Computed values

substrate-free ultrathin HfO2 film (polar orthorhombic Pmn21 parent phase, (110) orientation, 5 cation layers), indexed on a 3.4 × 5.1 × 3.8 Å cell, in-plane lattice relaxed, with areas as cut, bare
functional: r2SCAN+rVV10
remark: not checked against measurements; the film left that phase as it relaxed, and what it became depends on the search
lower principal in-plane strain from the bulk's lattice (positive if tensile): -8.31 %
higher principal in-plane strain from the bulk's lattice (positive if tensile): -2.14 %
energy gained by relaxing the in-plane lattice: 80.9 meV per cation

freestanding ZrO2 membrane with (100) faces and 2 cation layers, derived from the polar oIII polymorph (Pca2_1), polar axis c, in-plane lattice relaxed, with areas as cut, bare
functional: r2SCAN+rVV10
remark: not checked against measurements; the film left that phase as it relaxed, and what it became depends on the search
lower principal in-plane strain from the bulk's lattice (positive if tensile): -8.31 %
higher principal in-plane strain from the bulk's lattice (positive if tensile): 9.86 %
energy gained by relaxing the in-plane lattice: 434.8 meV per cation

a free-standing (111) film of 2 cation layers cut from monoclinic (P21/c) Hf0.5Zr0.5O2, Hf and Zr in alternate planes, in-plane lattice relaxed, with areas as cut, bare
functional: r2SCAN+rVV10
remark: not checked against measurements; the film left that phase as it relaxed, and what it became depends on the search
lower principal in-plane strain from the bulk's lattice (positive if tensile): -14.14 %
higher principal in-plane strain from the bulk's lattice (positive if tensile): -5.06 %
energy gained by relaxing the in-plane lattice: 380.8 meV per cation